Calculated properties

We ran r²SCAN on HSE06 geometries on Fe incorporated on the Ti sublattice in rutile (titanium(IV) oxide) (charge -1, spin 5/2, about D2h symmetry, nucleus: O with 3 Ti at 1.95 to 1.98 Å, 4.52 Å from the atom with the most spin, mean of 2 alike) and found that its ¹⁷O quadrupolar coupling constant C_Q is 1.30 MHz and its spin-up minus spin-down electron count in the atom's Voronoi cell is 0.004 electrons.
When the Mg-decorated (213̄1) twin boundary of hcp-Ru (sitting substitutionally on Ru positions, solute excess counted as 3.21 solute atoms per nm²) is calculated with LAK + Landauer transport (remark: the same calculation in r2SCAN missed its lab check on pure metals' clean boundaries; the solute changed the boundary's structure; may not be converged), the ΔRA relative to the clean boundary is 0.209 fΩ m², the resistance-area product is 0.988 fΩ m², the average electron reflection coefficient is 60.0 % and the areal Landauer conductance is 0.6075 ×10¹⁵ S/m².
We ran RPBE on Cl-for-Mo substitution at the CSL interface of tetragonal MoSi₂(110) and WC-type TaN(0001) (N-terminated) (interfacial solute density of one atom per 0.71 nm², 4:9 surface cells in coincidence at 0.1°, TaN side strained by 2.8% and 2.5%) (remark: the same calculation in r2SCAN missed its lab check; an idealized interface, with no sites tried inside the TaN; may depend strongly on the coverage; the fracture surfaces are metastable) and found that its effect of solute on work of separation, per solute atom, Rice-Wang (positive = cohesion-enhancing, negative = embrittling), MoSi₂-side fracture surface carrying the solute is -4.18 eV.
When Hf incorporated on the Al sublattice in Ti₂AlC (P6₃/mmc, hexagonal) is calculated with optB86b-vdW on r²SCAN geometries (remark: not checked against measurements), the solution energy of Hf relative to bulk Hf and bulk Al is 1.32 eV.
When an O atom (bonded to 1 In, 1 Ga and 1 Zn; to 1 In, 1 Ga and 2 Zn without the defect; 2.46 Å from the defect) at an O vacancy holding two H (charge 0; as two H on metals; the missing O was bonded to 2 In and 1 Zn; nearest metals Zn at 2.0 Å, In at 2.1 Å, Zn at 2.9 Å, In at 3.1 Å and Zn at 3.4 Å) in a-InGaZnO (In:Ga:Zn = 2:1:2) is calculated with LAK on r²SCAN geometries (remark: such values missed their lab check; a learned potential made the glass; includes a lasting rearrangement of the glass), the C_Q(¹⁷O) is 5.43 MHz.
When the aqueous oxidation of the Si-H bond in SiF₃-H by H₂O₂ with NH₃ (extra explicit H2O: 3, etchant: 1 M and preassociated, oxidation: multistep) is calculated with DLPNO-CCSD(T)/CBS//B3LYP-D4 plus ωB97M-V/SMD solvation (remark: this method missed its lab check), the ΔG‡ at 25 °C (maximum rise in G from the reactants or any prior on- or off-path minimum) is 78.9 kJ mol⁻¹ and the log10 of the Eyring rate constant per bond (s⁻¹) at 25 °C and 1 M preassociated etchant is -1.0.
We ran r²SCAN ΔSCF on r²SCAN+rVV10 geometries on an N atom (in C4H12HfN2; bonded to 2 C and Hf) of the adsorbed product of the step O-H* + O-Hf(NMe2)3* → (O)2Hf(NMe2)2* + HNMe2 (earlier: Hf(NMe2)4 binds at O-H and loses NMe2 as HNMe2) on non-crystalline HfO₂ carrying 6.7 OH per nm² of surface (coverage 0.84 × 10¹⁴ cm⁻²) (remark: its lab check passed, but had no case like this; one small patch, and a learned potential made the glass; the product may have lower forms) and found that its binding energy E_b of the nitrogen 1s level with respect to the vacuum level of the surface without adsorbates (calibrated to one measured line) is 402.05 eV.
We ran binary-encounter-Bethe (BEB) theory on Hartree-Fock orbitals with an ωB97M-V threshold on gaseous GeF3(NH2) (name: aminotrifluorogermane) (remark: this method missed its lab check) and found that its maximum total ionisation cross section by electron impact is 7.29 Å².
When solid Co(C7H10N2)2(C8H5F3NO)2 (C7H10N2 has SMILES CN(C)c1ccncc1, C8H5F3NO has SMILES [O-]C(=Cc1ccccn1)C(F)(F)F) (molecular crystal, space group P-1, 1 formula unit per primitive cell) is calculated with r²SCAN+rVV10//rev-vdW-DF2 (remark: the same calculation in rev-vdW-DF2 missed its lab check on differences between like compounds; melting and decomposition are ignored; a free molecule has an imaginary mode; a very soft mode may overstate the entropy and pressure), the log10 of the 25 °C saturation vapor pressure in Pa is -20.2, the log10 of the 275 °C saturation vapor pressure in Pa is -1.1, the log10 of the 325 °C saturation vapor pressure in Pa is 0.8, the log10 of the 375 °C saturation vapor pressure in Pa is 2.4 and the sublimation temperature at 1 Torr vapor pressure is 640 K.
When the reaction O-Mn(iPr-amd)* + H2 → O-MnH* + HiPr-amd (co-reactant's ligand exchange; following O-H* + Mn(iPr-amd)2 → O-Mn(iPr-amd)* + HiPr-amd; the grafted Mn is bonded to one O and one OH of the surface; iPr-amd = N,N'-diisopropylacetamidinato) on α-cristobalite SiO2(101) with 4.9 single silanols per nm² (1.63 nm² cell) is calculated with HSE06-D3(BJ)//r²SCAN+rVV10 (remark: not checked against measurements), the adsorption energy prior to reaction, negative for binding is -0.10 eV, the net reaction energy including product desorption, from separated reactants to separated products is 1.45 eV, the product-complex energy relative to the separated reactants (products adsorbed, not yet desorbed) is -0.06 eV and the E_des (product) is 1.51 eV.
We ran r²SCAN on an O atom (bonded to 2 Ga and 1 Zn; to 2 Ga and 2 Zn without the defect; 2.47 Å from the defect) at interstitial H (charge -1; as a hydroxyl; nearest metals Ga at 2.4 Å, Zn at 2.5 Å, Zn at 2.6 Å, Zn at 2.6 Å and Ga at 2.7 Å) in amorphous Ga-Zn-O with Ga:Zn = 2:1 (remark: not checked against measurements; a learned potential made the glass; metals trap two of the electrons; includes a lasting rearrangement of the glass; without the cell's charged background, about 0.2 eV higher per unit of positive charge; with the core hole its sign may differ) and found that its initial-state O 1s core-level shift (CLS) from the mean O binding energy in the defect-free film is -0.30 eV and its ΔE_B(O 1s, initial state) with respect to the same site in the defect-free cell is -0.16 eV.
We ran r²SCAN on HSE06 geometries on the F–Zr complex (F_O–Zr_La) in hexagonal lanthanum sesquioxide (P3̄m1, trigonal) (charge +1, spin 1/2, on the O site with 6 La at a mean 2.73 Å, about C1 symmetry, nucleus: Zr with 5 O at 2.06 to 2.16 Å, part of the defect and with the most spin) and found that its spin-up minus spin-down electron count in the atom's Voronoi cell is 0.294 electrons.